First-principles data

- TaNbCo6 (P4/mmm): RPA@r2SCAN energy of mixing from TaCo3 and NbCo3 in the Pm-3m structure 9.674 meV/atom